Task: estimate the r²SCAN result for InLiSi$_2$N$_4$ [Pc, #7].
Answer: bulk modulus 167 GPa

Q: What does r2SCAN+rVV10 give for InLa$_4$KTe$_4$ [P2/m, #10]?
A: The net magnetic moment μ is 0.00 μB/atom.